K3SH [Pm-3m] | DD-RSH-CAM | computed band gap: 5.35 eV
Al3GaP2N2 [I4/mmm] | LDA (VWN) | average DOS within approximately ±0.4 eV of the Fermi level: 0.261 states/eV per atom
ordered MoS1.75Te0.25 [R3m] | HSE06 (remark: doubtful: the run may have ended in a false, metastable or unconverged electronic or spin state) | computed band gap: 0.00 eV
tetragonal perovskite strontium hafnium oxide, +3% biaxial strain in the (001) plane | r²SCAN | lowest ω_opt(Γ) (< 0 if imaginary): -109.1 cm⁻¹ | average high-frequency dielectric constant: 4.062 | orientationally averaged refractive index in the long-wavelength limit: 2.015 | Δn (ne − no): 0.027
Al3BP3As [Pmm2], -0.5% biaxial strain in the (001) plane | PBEsol | lowest ω_opt(Γ) (< 0 if imaginary): 83.50 cm⁻¹ | κl,avg (300 K): 30.67 W/(m K) | direction-averaged lattice contribution to the thermal conductivity at 300 K with every element isotopically pure: 30.77 W/(m K)
TaPd2 [Immm], -2.25% biaxial strain in the (100) plane, other dimensions held | r²SCAN+rVV10 | computed band gap: 0.00 eV
Na2BaP2 [I4/mmm] | vdW-DF3-opt2 | atomic volume: 24.6 A^3/atom
Ag3PSe4 [P-43m] | BLYP | atomic volume: 28.1 A^3/atom